| crystal | method | result |
|---|---|---|
| Cd(pyz)2(SnF6) | r²SCAN-D4 | BE of CO2 50.5 kJ/mol; BE of C2H2 48.9 kJ/mol |
| Mg(pyrazine)2GeF6 | r²SCAN-D4 | BE of CO2 48.8 kJ/mol; BE of C2H2 51.1 kJ/mol; E_b(Xe) 31.1 kJ/mol |
| Ni(pyrazine)2NbOF5 at +0.5% strain | r²SCAN-D4 | BE of CO2 59.4 kJ/mol; BE of C2H2 55.4 kJ/mol; E_b(Xe) 28.4 kJ/mol |
| Cu form of Al-substituted siliceous chabazite containing 0 Ge | r²SCAN-D4 | BE of CO2 40.5 kJ/mol; mass density 1.63 g cm⁻³; maximum diameter of a sphere that can diffuse through 3.2 angstrom |
| Ca(pyrazine)2GeF6 | r²SCAN-D4 | BE of CO2 32.4 kJ/mol; BE of C2H2 42.4 kJ/mol |